Computed values

sinoite (Si2N2O), P atom occupying a Si lattice site (PSi), charge -2, spin 1/2, about C1 symmetry, nucleus: Si with 1 O at 1.62 Å and 3 N at 1.71 to 1.72 Å, 2.73 Å from the atom with the most spin by DD-PBE0 on HSE06 geometries (remark: this charge is never the stable one) => atomic spin population (Voronoi partitioning) 0.009 electrons
hydrogenated amorphous silicon carbonitride (SiCN:H) with 21% H (modelled as Si46N32C26H28), reaction Si-N + NH3 → Si-NH2 + H-N of one molecule with one Si-N bond, at one 1.81 Å bond picked as typical, with the attacked Si bonded to 3 N and 1 C, and the leaving N to 3 Si at angles of 113° and 121° to the bond by PBE0-D3(BJ) on r2SCAN+rVV10 geometries (remark: not checked against measurements; the glass is a bond-switching model; this glass's gap and easiest reactions may be those of defects) => encounter complex energy relative to the infinitely separated molecule and glass 0.12 eV